Calculated properties

Calculations on rhombohedral Sr2CoGe (R3m, no. 160) (uniaxial [0001] strain of -1%) with PET-OMat-S (machine-learned potential) yield a volume of 31 Å³ per atom.

Calculations on tetragonal CrCo2NiN (P4/mmm, no. 123) with PBEsol+DMFT yield a largest lasting moment of a d shell in the paramagnet of 1.353 μB, a largest instantaneous moment of a d shell of 2.433 μB and a mass enhancement of the quasiparticles of 2.261.

With r2SCAN, we obtain for rhombohedral Mg7Se5Te2 (R3m, no. 160) a formation energy of -1.3 eV per atom.

Calculations on Ti3Pt2NiSi3 (P3m1) (+2% uniaxial strain along [11-20]) with AK13 yield an electron effective mass of 0.57 electron masses.